LuNbO4 (P2/c), (001) face, 7.8 Å thick film by DFT-PBEsol -> CBM depth below vacuum 3.8 eV
In5GaSe3Te2S, free-standing 2D crystal by WC (remark: doubtful) -> CBM depth below vacuum 3.8 eV
SnSi3 (P3m1), (11-20) surface, 4.0 Å film, hydrogen-capped by DFT-PBEsol -> CBM depth below vacuum 2.8 eV
BN (Fmm2), sheet, 5 layers by HSE06@PBE -> CBM depth below vacuum 1.0 eV; vs observed: BN (cubic, F-43m): electron affinity = -0.3 eV